Simulation summary

KRbTeSe [No. 156] by N12-SX -> volume 41.2 Å³ per atom
Sr2TeI2 [P-3m1] by PET-OMAD-S+D3(BJ) (machine-learned potential) -> volume 38.1 Å³ per atom